Calculated properties

Task: estimate the DD-PBE0 on HSE06 geometries result for gallium replacing indium (Ga_In) in bixbyite indium oxide (charge +1, spin 1/2, on the In site with 6 O at a mean 2.18 Å, about C1 symmetry, nucleus: In with 6 O at 2.11 to 2.34 Å, 2.34 Å from the atom with the most spin).
Answer: ¹¹⁵In nuclear quadrupole coupling constant 201 MHz and integrated spin magnetization in the atom's Voronoi volume -0.005 electrons

Q: What does hybrid DFT (HSE06) give for a tin–vacancy defect pair (Sn_Ga–V_Zn) in IGZO (space group P2/m) (Ga and Zn ordered in rows, charge 0, spin 1/2, about C1 symmetry, nucleus: In with 6 O at 2.13 to 2.22 Å, 2.22 Å from the atom with the most spin, the lower in isotropic coupling's size of 2 such) (remark: this charge is never the stable one)?
A: The ¹¹⁵In nuclear quadrupole coupling constant is 189 MHz, the nuclear quadrupole coupling asymmetry η is 0.60, the integrated spin magnetization in the atom's Voronoi volume is -0.006 electrons, the integrated s spin density inside the atomic PAW sphere is -0.007 electrons, the spin-up minus spin-down p occupation in the atom's PAW sphere is -0.006 electrons and the atomic d spin population ρd (PAW sphere) is 0.004 electrons.